Relaxed structures from a DFT study of a Si dangling bond (backed by three Si, a centre of the Pb family) near the interface of SiO2 on Si(001)

They can include metastable forms and reference structures, such as a clean host or a free molecule. Learned potentials proposed many of the starting structures, and made any amorphous part.

A reaction's end (ClH5O86Si166), relaxed in HSE06:
258
Lattice="12.1738 0 0 0 12.1738 0 -0.3008 0.1299 29.8115" pbc="T T T"
O 0.97 8.328 0.036
O 5.985 6.08 0.132
Si 9.373 11.259 0.138
O 3.822 1.375 0.254
Si 2.463 8.952 0.424
O 10.436 10.111 0.516
Si 2.271 0.92 0.572
Si 4.495 5.557 0.646
Si 5.301 1.915 0.723
Si 7.47 6.623 0.7
Si 11.729 7.682 0.657
Si 7.132 10.57 0.658
Si 11.912 3.911 0.767
Si 9.567 3.294 0.93
O 9.874 0.325 1.028
Si 2.331 10.98 1.708
Si 3.525 7.341 1.837
Si 10.917 9.436 1.949
Si 6.123 0.077 1.951
Si 1.123 2.435 1.974
Si 12.107 5.874 2.007
Si 7.212 8.594 1.958
Si 4.828 3.74 2.079
Si 8.421 4.975 2.064
Si 9.666 1.401 2.243
Si 0.525 10.417 3.187
Si 4.182 11.559 3.166
Si 2.928 3.146 3.328
Si 1.774 6.644 3.274
Si 5.33 8.012 3.255
Si 6.646 4.288 3.425
Si 10.256 5.562 3.408
Si 9.048 9.096 3.352
Si 7.811 0.691 3.456
Si 11.59 1.782 3.466
Si 3.552 1.224 4.571
Si 1.135 8.55 4.558
Si 4.758 9.805 4.644
Si 10.884 3.682 4.702
Si 2.372 4.921 4.733
Si 5.998 6.183 4.652
Si 8.449 10.964 4.686
Si -0.043 12.111 4.739
Si 7.209 2.487 4.801
Si 9.66 7.349 4.779
Si 1.786 0.615 6.025
Si 5.335 1.839 6.028
Si 4.208 5.534 6.046
Si 11.531 7.977 6.03
Si 2.937 9.159 5.984
Si 6.601 10.372 6.022
Si 9.071 3.079 6.084
Si 0.527 4.31 6.052
Si 7.805 6.74 6.067
Si 10.266 11.561 6.059
Si 9.675 1.238 7.4
Si 1.147 2.46 7.37
Si 4.78 3.681 7.384
Si 8.434 4.907 7.416
Si -0.067 6.139 7.394
Si 3.574 7.357 7.384
Si 7.211 8.564 7.415
Si 10.884 9.761 7.426
Si 2.363 10.971 7.384
Si 5.99 12.201 7.382
Si 7.828 0.649 8.73
Si 11.499 1.867 8.743
Si 2.96 3.083 8.739
Si 10.276 5.526 8.746
Si 1.759 6.73 8.746
Si 4.176 11.58 8.746
Si 6.603 4.277 8.756
Si 5.395 7.943 8.769
Si 9.047 9.149 8.774
Si 0.535 10.402 8.758
Si -0.069 0.064 10.113
Si 3.566 1.252 10.088
Si 7.235 2.466 10.11
Si 10.901 3.701 10.105
Si 2.375 4.904 10.106
Si 5.993 6.097 10.128
Si 9.64 7.305 10.131
Si 1.126 8.553 10.084
Si 4.789 9.772 10.109
Si 8.442 11.009 10.09
Si 5.394 1.852 11.439
Si 11.483 7.926 11.445
Si 2.949 9.145 11.428
Si 6.615 10.414 11.443
Si 10.264 11.638 11.444
Si 1.751 0.671 11.477
Si 9.063 3.113 11.459
Si 0.573 4.283 11.468
Si 4.172 5.5 11.508
Si 7.82 6.678 11.504
Si 10.838 9.771 12.742
Si 6.001 0.058 12.819
Si 9.681 1.308 12.807
Si 4.811 3.647 12.836
Si -0.033 6.107 12.804
Si 3.53 7.353 12.832
Si 7.197 8.567 12.754
Si 2.338 10.967 12.754
Si 1.195 2.493 12.887
Si 8.448 4.866 12.923
Si 7.833 0.759 14.147
Si 5.376 8.009 14.115
Si 8.998 9.207 14.086
Si 0.504 10.322 14.064
Si 4.142 11.564 14.118
Si 11.498 1.912 14.192
Si 10.364 5.51 14.188
Si 1.741 6.708 14.238
Si 3.064 3.022 14.279
Si 6.574 4.22 14.278
Si 5.996 6.206 15.428
Si 9.725 7.42 15.406
Si 8.378 11.068 15.403
Si -0.109 12.15 15.375
Si 1.057 8.556 15.548
Si 4.775 9.788 15.525
Si 3.593 1.109 15.616
Si 10.938 3.706 15.64
Si 2.504 4.902 15.593
Si 7.141 2.38 15.749
Si 7.951 6.609 16.622
Si 6.453 10.918 16.738
Si 10.284 11.437 16.694
Si 1.753 0.124 16.764
Si 2.83 9.387 16.806
Si 8.886 3.559 16.87
Si 0.702 4.315 16.944
Si 4.304 5.712 16.946
Si 11.252 8.467 16.863
Si 5.536 1.007 16.992
O 8.323 5.083 17.066
O 10.745 9.963 17.233
O 2.325 10.858 17.287
O 0.403 5.766 17.612
H 10.041 0.154 17.858
O 7.832 7.615 17.897
Cl 5.146 4.157 18.047
O 1.187 0.778 18.141
O 6.917 10.16 18.131
O 1.106 3.355 18.201
O 3.065 8.495 18.174
O 9.199 3.124 18.417
O 11.33 7.834 18.364
Si 4.142 7.375 18.649
Si 11.7 6.346 18.835
Si 7.043 8.691 18.796
Si 1.569 2.054 19.038
O 10.37 5.461 18.991
O 5.541 8.123 18.964
Si 4.597 1.238 19.212
O 3.17 2.046 19.267
Si 9.657 4.148 19.594
O 4.326 11.915 19.816
O 3.73 6.737 20.106
O 5.611 2.014 20.207
O 0.398 6.357 20.172
O 7.852 8.832 20.182
O 0.757 1.947 20.432
O 10.742 3.386 20.475
O 8.405 4.647 20.452
H 2.1 11.005 20.639
O 6.09 5.766 20.809
O 8.002 1.469 21.117
H 2.391 7.989 21.096
Si 3.446 11.358 21.083
O 10.578 0.853 21.154
Si 11.519 2.179 21.177
O 8.695 11.143 21.152
Si 4.698 6.354 21.374
Si 6.539 2.003 21.524
Si 7.259 4.923 21.528
Si 8.103 9.69 21.528
Si 9.103 0.43 21.678
Si 0.518 6.97 21.655
O 1.688 8.072 21.744
O 4.157 10.064 21.736
O 6.68 3.514 22.073
O 11.301 7.67 22.052
O 3.371 0.345 22.211
O 5.013 7.677 22.232
O 3.995 5.209 22.264
O 6.689 9.787 22.288
O 9.164 9.02 22.523
O 0.772 5.707 22.631
Si 5.213 9.232 22.612
O 5.872 1.081 22.685
O 11.77 2.648 22.703
O 7.761 5.796 22.795
Si 4.338 1.133 23.228
O 3.888 2.676 23.179
O 9.969 4.562 23.207
Si 10.367 8.233 23.225
O 9.035 0.518 23.293
Si 3.873 4.232 23.549
Si 11.007 3.505 23.843
Si 8.953 5.629 23.873
O 9.724 7.025 24.095
Si 1.078 5.318 24.157
O 11.256 9.142 24.232
O 5.003 9.413 24.214
O 2.459 4.519 24.253
O 11.303 0.236 24.488
Si 9.855 0.932 24.611
O 5.041 4.534 24.634
O 4.235 0.453 24.7
O -0.078 4.322 24.712
O 10.112 2.518 24.75
O 1.15 6.665 25.025
O 1.695 11.99 24.984
O 4.793 7.054 25.175
O 8.415 5.096 25.289
Si 5.435 8.502 25.484
O 7.058 8.491 25.647
Si 0.221 12.145 25.632
Si 4.942 5.599 25.848
Si 11.175 9.361 25.843
Si 3.082 12.274 25.779
O 9.073 0.456 25.918
O 9.589 9.404 26.128
O -0.246 10.732 26.306
Si 1.13 7.365 26.475
O 2.264 8.516 26.518
O 0.318 1.294 26.603
O 11.874 8.12 26.631
O 6.28 5.71 26.732
Si 8.075 9.263 26.651
O 3.302 11.002 26.744
O 2.909 1.387 26.754
Si 7.756 5.064 26.756
O 3.685 5.191 26.755
O 7.473 10.756 26.834
O 4.813 8.984 26.902
O 7.473 3.548 27.214
Si 8.293 12.098 27.205
Si 3.316 9.48 27.272
Si 1.56 1.915 27.485
O 1.75 3.536 27.643
O 1.405 6.192 27.576
O 7.289 1.036 27.784
Si 2.49 4.989 27.811
O 8.716 5.885 27.774
O 8.167 8.478 28.057
Si 7.295 2.514 28.432
O 9.332 11.727 28.384
Si 8.737 7.154 28.813
O 1.283 1.206 28.915
O 3.007 9.388 28.86
H -0.166 4.275 29.169
H 6.044 10.485 29.229
O 5.9 2.594 29.266
O 3.18 5.168 29.268
O 10.264 7.422 29.349
O 8.559 2.812 29.384
